Simulation summary

[PBEsol] Co3Fe3Ni [#107], under biaxial strain of +1.2% in the (110) plane: total magnetic moment per atom = 1.81 μB per atom
[rev-vdW-DF2] YCo [Cmcm], on the lattice of YAl: total magnetic moment per atom = 0.31 μB per atom [expt.: YCo (amorphous): saturation moment per atom = 0.3 μB (film, 4.2 K)]
[PBEsol] Bi2RuAlO6 [R-3]: total magnetic moment per atom = 0.10 μB per atom
[HISS] AgFePd3 [#63] (remark: doubtful: it relaxed to a cell whose proportions differ from the given one's by over 8%): total magnetic moment per atom = 0.78 μB per atom
[PBEsol] F6MoZn [#123], P4/mmm atomic arrangement with 67% mixed pairs: total magnetic moment per atom = 0.25 μB per atom
[HSE06] Cs2F6Re [#164]: total magnetic moment per atom = 0.33 μB per atom
[r2SCAN] beta-Fe2O5P [#141] (remark: not the ground state): total magnetic moment per atom = 1.12 μB per atom
[optPBE-vdW] TiWCo5RuAl4 [Pmmm]: total magnetic moment per atom = 0.21 μB per atom
[r2SCAN] LaBiFe2O6 [Pmn21]: total magnetic moment per atom = 1.00 μB per atom
[MS2] CoCuRhTi [#47]: total magnetic moment per atom = 0.21 μB per atom
[LDA+U] ClCoF [#11], parallel (FM) spin order: total magnetic moment per atom = 1.00 μB per atom
[PBEsol+SOC] HoLiO2 [#166]: total magnetic moment per atom = 0.97 μB per atom
[PBEsol+U] FeINaO6 [#149], pressure: 5 GPa: total magnetic moment per atom = 0.44 μB per atom
[r2SCAN] Al3Ce2Pt4Zn [#115], lattice fixed to that of Ce2Pt4ZnSn3: total magnetic moment per atom = 0.25 μB per atom
[BEEF-vdW] Mn3Fe3Co2Pt2 [P4mm] (remark: doubtful: it relaxed to a cell whose proportions differ from the given one's by over 8%): total magnetic moment per atom = 2.21 μB per atom
[WC] RhCo3Ag3Au [P-4m2], on the lattice of RhCo3Ag3Cu: total magnetic moment per atom = 0.75 μB per atom
[rMGGAC] Heusler Co2MnGa [Fm-3m]: total magnetic moment per atom = 1.14 μB per atom [expt.: saturation moment per atom = 1.02 μB]
[mTASK] Mn2NiO8 [P-3], spins up-up-down: total magnetic moment per atom = 0.06 μB per atom
[PBEsol+U+SOC] AlNNd2O3 [#107]: total magnetic moment per atom = 0.84 μB per atom
[HSE06+D3(BJ)] PtS6TiV [#8], under biaxial strain of -2% in the (010) plane: total magnetic moment per atom = 0.11 μB per atom
[HSE06] FeO4Sb [#5]: total magnetic moment per atom = 0.00 μB per atom
[r2SCAN] InCr4NiSe8 [F-43m]: total magnetic moment per atom = 0.93 μB per atom
[r2SCAN] Mn6ZnSn [P-6m2] (remark: not the ground state): total magnetic moment per atom = 1.56 μB per atom
[LDA] RbMnTe2 [I-4m2]: total magnetic moment per atom = 0.99 μB per atom
[PBEsol+SOC] Co3Pt2Pd2Ni [P-4m2]: total magnetic moment per atom = 0.98 μB per atom
[PBEsol] FePt4Rh [#38]: total magnetic moment per atom = 0.78 μB per atom
[r2SCAN] LuMnOTe2 [#12]: total magnetic moment per atom = 0.82 μB per atom
[r2SCAN-L] Co2Ni3Pt5 [#12]: total magnetic moment per atom = 0.80 μB per atom
[r2SCAN-L] Fe2O9PbSr3 [#164]: total magnetic moment per atom = 0.53 μB per atom
[AM05] FeIn5Ru4 [#123], pressure: 10 GPa: total magnetic moment per atom = 0.20 μB per atom
[HSE06] O6RuScSr2 [#12]: total magnetic moment per atom = 0.30 μB per atom
[HSE12s] Cu2Sn2U [#129]: total magnetic moment per atom = 0.60 μB per atom